1. CsMoFeP2 (1 0 0) surface in #119, 3.9 Å thin film: PBE (remark: doubtful) CBM depth below vacuum 3.72 eV
2. LiSiNO (1 0 0) surface in #29, 7.9 Å thin film: r²SCAN CBM depth below vacuum 2.11 eV
3. zinc-blende CuCl in F-43m, (110) surface, 5.6 Å film: PBE CBM depth below vacuum 3.80 eV
4. K2PdAs2 (1 0 0) surface in #63, 6.6 Å thin film: HSE06 CBM depth below vacuum 1.16 eV